According to DFT-PBEsol, O substituting for F in Li4HF3 [Pm-3m] (1 in 12) has a substitutional energy of 3.9 eV. According to SevenNet-0 (machine-learned potential), N(O) (site 2 of 3) in Ir3Ba2O8 [C2/m, #12] (1 in 16) has a substitutional energy of 3.2 eV. According to r²SCAN+D3(BJ), Zr(Hg) in stannite SnHgCu2Te4 (1 in 4) has a substitutional energy of -0.6 eV. At the MS0 level, Hg(Cd) in ordered Mg0.75Cd0.25O [Cmmm, #65] (1 in 4) (remark: doubtful: it includes the strain energy of another functional's geometry) shows a substitutional energy of 2.3 eV.